Mo(CH3C(O)CHC(CH2)O)(acac)* → Mo(acac)* + CH3C(O)CHC(CH2)O* on the Mo(321) surface, acac: acetylacetonate; rev-vdW-DF2 (remark: the barrier may be too low, as DFT didn't follow the whole path); Mo-O distance in the transition state (breaking bond): 3.04 Å; magnitude of the transition state's imaginary frequency (rigid slab): 111 cm-1; net Bader charge on the adsorbate in the transition state: -2.64 e; zero-point correction to the forward barrier: -0.10 eV